Within r²SCAN, 4H-carborundum (#186) is found to have a theoretical E_gap of 2.6 eV. When it is measured, the band gap is 3.26 eV (4H, below 5 K).

AlYO3 (#156) was studied in GW (G0W0 from PBE), where its theoretical E_gap equals 4.5 eV.

Within WC, KMgLuN2 (#115) (under 3 GPa pressure) is found to have a theoretical E_gap of 1.2 eV.

Within optB88-vdW, Ti5Ga4 (#193) (under uniaxial strain of +2% in the [0001] direction) is found to have a theoretical E_gap of 0.0 eV.

CoPd (#166) (under uniaxial strain of +1% in the [0001] direction) was studied in GGA-PBE, where its theoretical E_gap equals 0.0 eV. Measurements on unstrained Pd0.5Co0.5 (alloy) find a band gap of 0 eV (metallic, no gap).

cubic perovskite barium titanium oxide was studied in GGA-PBEsol, where its theoretical E_gap equals 1.8 eV. As measured, it has a band gap of 3.41 eV (thermal gap from high-temperature equilibrium conductivity (above 600 C), conductivity minimum vs PO2).

Within GFN1-xTB (tight binding), SnSi4C5 (R3m) (+2.4% biaxial strain in the (11-20) plane) is found to have a theoretical E_gap of 1.7 eV.

TiO2 (P42/mnm) (on the lattice of GeO2) was studied in HSE, where its theoretical E_gap equals 3.5 eV. As measured, unstrained TiO2 (rutile, P42/mnm) has a band gap of 3.0 eV (bulk).